## bare rutile SnO2(110), ordered monolayer of the thiol C6H5F9S (R-SH → RS* + H*, R = 1H,1H,2H,2H-perfluorohexyl, H* on a surface anion), 3.11 molecules per nm², 2 per cell
r²SCAN+rVV10 on rev-vdW-DF2 geometries results
remark: not checked against measurements; sensitive to the slab's thickness
reaction energy per molecule relative to the uncoated surface and gas-phase molecules (negative = favorable): -2.56 eV

## unfunctionalized GaN(10-10), ordered monolayer of the phosphonic acid C18H39O3P (R-PO(OH)2 → RPO3H* + H*, R = octadecyl, H* on a surface anion), 3.04 molecules per nm², 1 per cell
rev-vdW-DF2 results
remark: not checked against measurements; protons moved, so the layer isn't quite the equation's product
reaction energy per molecule relative to the uncoated surface and gas-phase molecules (negative = favorable): -6.50 eV
SAM formation energy per area vs the unfunctionalized surface and gas-phase precursor (favorable when negative): -19.8 eV/nm²

## wurtzite ZnO, clean (10-10) surface, ordered monolayer of the carboxylic acid C13H26O2 (R-COOH → RCOO* + H*, R = dodecyl, H* on a surface anion), 3.98 molecules per nm², 2 per cell
rev-vdW-DF2 results
remark: not checked against measurements
reaction energy per molecule relative to the uncoated surface and gas-phase molecules (negative = favorable): -2.97 eV
SAM formation energy per area vs the unfunctionalized surface and gas-phase precursor (favorable when negative): -11.8 eV/nm²

## clean Pt(111), ordered monolayer of the thiol C6H5F9S (R-SH → RS* + ½ H2, R = 1H,1H,2H,2H-perfluorohexyl), 3 molecules per nm², 1 per cell
r²SCAN+rVV10 on rev-vdW-DF2 geometries results
remark: not checked against measurements
reaction energy per molecule relative to the uncoated surface and gas-phase molecules (negative = favorable): -2.35 eV
surface work function prior to functionalisation: 5.84 eV

## clean anatase TiO<sub>2</sub>(101) surface, ordered monolayer of the phosphonic acid C12H24F3O3P (R-PO(OH)2 → RPO3H* + H*, R = 12,12,12-trifluorododecyl, H* on a surface anion), 3.45 molecules per nm², 2 per cell
BEEF-vdW on rev-vdW-DF2 geometries results
remark: not checked against measurements
reaction energy per molecule relative to the uncoated surface and gas-phase molecules (negative = favorable): -2.42 eV

## bare Cu(110), ordered monolayer of the thiol C8H18S (R-SH → RS* + ½ H2, R = octyl), 4.46 molecules per nm², 2 per cell
optB88-vdW on rev-vdW-DF2 geometries results
remark: not checked against measurements; without the metal adatoms that real thiolates bind; a thicker slab binds a little more weakly
reaction energy per molecule relative to the uncoated surface and gas-phase molecules (negative = favorable): -2.35 eV

## unfunctionalized AlN(10-10), ordered monolayer of the alcohol C8H18O (R-OH → RO* + H*, R = octyl, H* on a surface anion), 3.24 molecules per nm², 1 per cell
r²SCAN+rVV10 on rev-vdW-DF2 geometries results
remark: not checked against measurements
reaction energy per molecule relative to the uncoated surface and gas-phase molecules (negative = favorable): -3.92 eV

## bare rutile GeO2(110), ordered monolayer of the sulfonic acid C6H6O3S (R-SO3H → RSO3* + H*, R = phenyl, H* on a surface anion), 3.74 molecules per nm², 2 per cell
r²SCAN+rVV10 on rev-vdW-DF2 geometries results
remark: not checked against measurements; sensitive to the slab's thickness
reaction energy per molecule relative to the uncoated surface and gas-phase molecules (negative = favorable): -2.68 eV

## unfunctionalized MgO(100), ordered monolayer of the carboxylic acid C7H6O2 (R-COOH → RCOO* + H*, R = phenyl, H* on a surface anion), 3.79 molecules per nm², 2 per cell
BEEF-vdW on rev-vdW-DF2 geometries results
remark: not checked against measurements
reaction energy per molecule relative to the uncoated surface and gas-phase molecules (negative = favorable): -1.60 eV

## clean Al(111), ordered monolayer of the phosphonic acid C11H25O3P (R-PO(OH)2 → RPO3H* + ½ H2, R = undecyl), 4.84 molecules per nm², 1 per cell
r²SCAN+rVV10 on rev-vdW-DF2 geometries results
remark: not checked against measurements; a thicker slab binds a little more weakly
reaction energy per molecule relative to the uncoated surface and gas-phase molecules (negative = favorable): -3.34 eV

## bare tetragonal W2N(001), of the β-Mo2N type, ordered monolayer of the amine C12H27N (R-NH2 → RNH2*, R = dodecyl), 5.46 molecules per nm², 1 per cell
optB88-vdW on rev-vdW-DF2 geometries results
remark: not checked against measurements; the uncoated surface has a lower, rebuilt form
reaction energy per molecule relative to the uncoated surface and gas-phase molecules (negative = favorable): -2.60 eV

## clean h-La<sub>2</sub>O<sub>3</sub>(0001) surface, ordered monolayer of the alcohol C10H5F17O (R-OH → RO* + H*, R = 1H,1H,2H,2H-perfluorodecyl, H* on a surface anion), 2.99 molecules per nm², 2 per cell
rev-vdW-DF2 results
remark: not checked against measurements; includes a rearrangement of the surface
reaction energy per molecule relative to the uncoated surface and gas-phase molecules (negative = favorable): -1.81 eV
SAM formation energy per area vs the unfunctionalized surface and gas-phase precursor (favorable when negative): -5.4 eV/nm²